- H-terminated Si0.5Ge0.5(100)-(2×1) (one H per dimer atom), recoil ejection of GeH from the surface, kick 25° from the outward normal at a random open azimuth to the group GeH as a whole, which has 2 Ge-Ge and 1 Ge-Si bonds to the surface and whose Ge lies 1.45 Å below the highest atom, 1.22 nm² cell at 0 K, one trajectory after a recoil of 8.49 eV: r2SCAN molecular dynamics attractive force drawing GeH back to the surface after 12.76 fs 2.92 eV/Å, attractive force drawing GeH back to the surface after 25.32 fs 3.73 eV/Å, attractive force drawing GeH back to the surface after 42.85 fs 2.32 eV/Å, attractive force drawing GeH back to the surface after 62.13 fs 1.83 eV/Å, attractive force drawing GeH back to the surface after 87.62 fs 1.49 eV/Å, attractive force drawing GeH back to the surface after 119.79 fs 0.38 eV/Å